Computed values

At the transition-state theory with Eckart tunneling on ωB97M-V//ωB97X-D3(BJ) level, the gas-phase abstraction pathway from Zn(CH3)2 + H to Zn(CH2)(CH3) + H2 shows a base-10 logarithm of the high-pressure-limit probability of reaction per collision at 100 °C of -6.4, a base-10 logarithm of the high-pressure-limit probability of reaction per collision at 200 °C of -5.5, a base-10 logarithm of the high-pressure-limit probability of reaction per collision at 300 °C of -4.9 and a base-10 logarithm of the high-pressure-limit probability of reaction per collision at 400 °C of -4.4.
According to rev-vdW-DF2, the reaction CH3C(O)2CC(CH2)O* → CH3C(O)O* + CH2C(C)O* on Mo(111) has a d(C–C) at the saddle point for the bond being cleaved of 2.03 angstrom, an absolute value of the transition-state imaginary frequency, frozen slab of 373 cm-1, a net Bader charge on the adsorbate in the activated complex of -2.53 e and a ZPE(TS) − ZPE(reactant state) of -0.05 eV.
At the RPBE//rev-vdW-DF2 level, BHOC(CF3)(CHC(CF3)(O))* on Ru(0001) (remark: the same calculation in rev-vdW-DF2 missed its lab check; some starts fell apart, so it may be short-lived) shows an E_f vs. BH3(g), H2O(g), CH4(g), HF(g) and H2(g) of 9.39 eV.
At the r²SCAN+rVV10 level, one Pd atom on free-standing monolayer 1H-WSe2 with two neighbouring empty Se columns (remark: this method missed its lab check) shows a maximum binding energy over all sites, relative to the free atom (positive = bound) of 4.44 eV, a ΔETS for atom permeation, referenced to the gas-phase atom of -3.04 eV, a relative energy of the deepest site (zero: Pd atom in its bulk) of 0.00 eV, an energy at the through-sheet saddle point with respect to bulk palladium of 1.40 eV, an energy at the most stable site relative to an adatom on the pristine sheet of -2.18 eV and an energy at the through-sheet saddle point with respect to an adatom on the defect-free sheet of -0.78 eV.
At the r²SCAN+rVV10 level, the reaction HfI4 → HfI3* + I* on a-WO3 with 4.1 OH/nm² (W native oxide model) (1.46 nm² supercell) (remark: this method missed its lab check on barriers; from a constrained structure, not a true saddle; one patch of a glass that a learned potential made) shows an activation barrier from the adsorbed state of 0.25 eV and a transition-state energy relative to the separated reactants of -1.03 eV.
At the DFT (PBEsol) level, the band of the bend of GeH bonded to three Ge (10 modes per cell) at the reacting site before the step Ge-H* + Hf(NEtMe)4 → Ge-Hf(NEtMe)3* + HNEtMe on Ge(100)-(2×1), with one H on each dimer atom (1.3 nm² cell) shows a mean harmonic wavenumber weighted by IR intensity of 528 cm-1.
At the ωB97M-V//r²SCAN+rVV10 level, the ligand transfer F* + BCl3 → Cl* + BFCl2, which hands Cl to a top Ga atom (originally bonded to 3 F and 2 O; already with 1 Cl in place of as many F) on fluorinated (010)-oriented beta-phase Ga2O3, fluorine areal density 11.6×10¹⁴ cm⁻² (1.37 nm² surface cell) (remark: not checked against measurements; the surface is metastable, as it has a lower form) shows an adsorption energy E_ads prior to reaction, with negative values for exothermic adsorption of -1.30 eV.
According to HSE06 on r²SCAN geometries, a Zn atom (bonded to 5 O at 1.99 to 2.18 Å) in amorphous 1:1:2 indium-gallium-zinc oxide (no defects, quench #3) (remark: such values missed their lab check; a learned potential made the glass) has a ⁶⁷Zn NQCC (C_Q) of 22.9 MHz.